monoclinic HfO2 [P21/c], interstitial Fe, net spin 3 μB at charge +1 and 2 μB at charge 0 / HISS + one-dimensional multiphonon theory with HSE06 coupling (remark: one vibration describes it poorly; from an extrapolated curve; near or past the s-wave limit, so it only shows fast capture; such values missed their lab check badly, and real capture can be far faster) / electron capture cross section by direct multiphonon emission at 300 K for the defect in charge state +1 2.7e-13 cm²
subsurface interstitial S under the Si/Ti-terminated Ti5Si3(0001) surface, 2.1 S atoms/nm², most stable site 2.15 to 4.3 Å deep / rev-vdW-DF2 / height h of S above the top atoms of the bare surface -3.81 angstrom / S–Ti NN distance 2.35 angstrom / Bader charge on S -1.41 e